First-principles data

Calculations on a neutral oxygen vacancy (3-fold site) in ordered Sn0.5Si0.5O2 in No. 113 (24-atom cell, from the pure elements) with DFT-LDA yield a formation enthalpy of 4.88 eV.

With r²SCAN, we obtain for a neutral native cadmium interstitial in ordered Cd0.5Zn0.5Se in No. 160 (28-atom cell, from the pure elements) a formation enthalpy of 2.31 eV.

With DFT-LDA, we obtain for a neutral iodine vacancy in LaIBr in No. 187 (24-atom cell, from the pure elements) (remark: doubtful: it includes the strain energy of another functional's geometry) a formation enthalpy of 3.71 eV.

With PBE+D3(BJ), we obtain for a neutral As vacancy in Al4P2AsSb in P-42m (32-atom cell, from the pure elements) (remark: doubtful: it includes the strain energy of another functional's geometry) a formation enthalpy of 3.36 eV.

Calculations on a neutral sulfur vacancy (site 4 of 4) in ordered W0.5Mo0.5SSe in No. 156 (36-atom cell, from the pure elements) with r2SCAN+D3(BJ) yield a formation enthalpy of 3.69 eV.

Calculations on a neutral platinum vacancy (4-fold site) in Pt3ZnO6 in No. 65 (30-atom cell, from the pure elements) with SevenNet-l3i5 (machine-learned potential) yield a formation enthalpy of 2.21 eV.

Calculations on a neutral selenium vacancy (site 2 of 6) in ordered InTe0.125S0.125Se0.75 in No. 8 (32-atom cell, from the pure elements) with PET-OMAD-S+D3(BJ) (machine-learned potential) yield a formation enthalpy of 2.33 eV.

With DFT-LDA, we obtain for a neutral aluminum vacancy (site 1 of 3) in ordered Al1.5Ga0.5O3 in No. 146 (40-atom cell, from the pure elements) (remark: doubtful: it includes the strain energy of another functional's geometry) a formation enthalpy of 12.58 eV.

With WC, we obtain for a neutral oxygen vacancy in stishovite (SiO2) in No. 136 (24-atom cell, Si-rich) (remark: doubtful: it includes the strain energy of another functional's geometry) a formation enthalpy of 2.42 eV.

With GGA-PBE, we obtain for a neutral antimony-on-arsenic antisite defect in ordered In0.5Al0.5As0.5Sb0.5 in No. 160 (28-atom cell, from the pure elements) a formation enthalpy of 0.45 eV.

Calculations on a neutral oxygen vacancy (next to 1 Cd and 3 In) in ordered Mg0.5Cd0.5In2O4 in No. 216 (28-atom cell, from the pure elements) with MACE-MPA-0 (machine-learned potential) yield a formation enthalpy of 4.28 eV.

With MACE-MPA-0 (machine-learned potential), we obtain for a neutral potassium vacancy in KLaTi2O6 in No. 123 (40-atom cell, from the pure elements) a formation enthalpy of 3.26 eV.

Calculations on a neutral native indium interstitial in In3P2As in No. 156 (24-atom cell, from the pure elements) with rev-vdW-DF2 (remark: doubtful: it includes the strain energy of another functional's geometry) yield a formation enthalpy of 2.79 eV.

With WC, we obtain for a neutral hafnium vacancy (13-fold site) in ordered HfVGe0.5Si0.5 in No. 99 (24-atom cell, from the pure elements) (remark: doubtful: it includes the strain energy of another functional's geometry) a formation enthalpy of 4.65 eV.

With GGA-PBE, we obtain for a neutral lanthanum vacancy (site 2 of 3) in LaY in No. 160 (24-atom cell, Y-rich) a formation enthalpy of 1.89 eV.

Calculations on a neutral Al vacancy (3-fold site) in Al2NP in P3m1 (36-atom cell, from the pure elements) with MACE-MPA-0 (machine-learned potential) yield a formation enthalpy of 2.61 eV.

Calculations on a neutral N vacancy (next to 1 Ga and 3 In) in InGa2N3 in P63mc (36-atom cell, from the pure elements) with GGA-PBE (remark: doubtful: it includes the strain energy of another functional's geometry) yield a formation enthalpy of 1.10 eV.

With PET-OMat-S (machine-learned potential), we obtain for a neutral tellurium-on-sulfur antisite defect (site 4 of 4) in ordered Cd0.2Zn0.8S0.8Te0.2 in No. 8 (30-atom cell, from the pure elements) a formation enthalpy of 0.65 eV.

Calculations on a neutral Ga vacancy (site 2 of 2) in InGaN2 in P3m1 (under +2.4% of biaxial strain in the (0001) plane (on the ordered crystal's own axes), 32-atom cell, from the pure elements) with GGA-PBEsol yield a formation enthalpy of 6.81 eV.

Calculations on a neutral P vacancy in In4N3P in P-43m (32-atom cell, from the pure elements) with DFT-LDA (remark: doubtful: it includes the strain energy of another functional's geometry) yield a formation enthalpy of 1.30 eV.

With DFT-LDA, we obtain for a neutral aluminum vacancy (8-fold site) in IrCu2Al3 in No. 65 (24-atom cell, from the pure elements) (remark: doubtful: it includes the strain energy of another functional's geometry) a formation enthalpy of 1.91 eV.

With PET-MAD-S 1.6 (machine-learned potential), we obtain for a neutral N vacancy in Ga2NP in P3m1 (36-atom cell, from the pure elements) a formation enthalpy of 1.97 eV.

Calculations on a neutral nitrogen vacancy (next to 3 Ti and 3 Zr) in HfZrTiN3 in No. 156 (24-atom cell, from the pure elements) with PET-OMAD-S (machine-learned potential) yield a formation enthalpy of 2.97 eV.

Calculations on a neutral nickel vacancy in L10 NiZn (32-atom cell, Ni-rich) with SevenNet-l3i5 (machine-learned potential) yield a formation enthalpy of 0.76 eV.

With PET-OMat-S (machine-learned potential), we obtain for a neutral B-on-N antisite in BN in Cmc21 (under -3% of biaxial strain in the (10-10) plane, 32-atom cell, N-rich) a formation enthalpy of 10.50 eV.

With PET-OMat-S (machine-learned potential), we obtain for a neutral gallium vacancy in ordered In0.25Ga0.25Al0.5N in No. 82 (40-atom cell, from the pure elements) a formation enthalpy of 7.13 eV.

With DFT-LDA, we obtain for a neutral gallium vacancy (site 3 of 3) in ordered In0.25Ga0.75P0.75As0.25 in No. 1 (32-atom cell, from the pure elements) (remark: doubtful: it includes the strain energy of another functional's geometry) a formation enthalpy of 4.25 eV.

With PET-OMat-S (machine-learned potential), we obtain for a neutral niobium vacancy (site 1 of 2) in ordered Na0.5Li0.5NbO3 in No. 146 (40-atom cell, from the pure elements) a formation enthalpy of 14.66 eV.

With GGA-PBEsol, we obtain for a neutral native silicon interstitial in CoNiSi4 in No. 123 (under -1% of biaxial strain in the (001) plane, 24-atom cell, from the pure elements) a formation enthalpy of 4.21 eV.

With PET-MAD-S 1.6 (machine-learned potential), we obtain for a neutral tantalum vacancy (next to 4 Si, 7 Ta and 4 Zr) in ZrTa3Si2 in No. 26 (24-atom cell, from the pure elements) a formation enthalpy of 3.14 eV.

Calculations on a neutral Ru vacancy in RuAl2 in I4/mmm (27-atom cell, Al-rich) with revPBE (remark: doubtful: it includes the strain energy of another functional's geometry) yield a formation enthalpy of 0.79 eV.

With SevenNet-l3i5 (machine-learned potential), we obtain for a neutral Sb-on-Ta antisite in TaRuSb in F-43m (24-atom cell, from the pure elements) a formation enthalpy of 1.14 eV.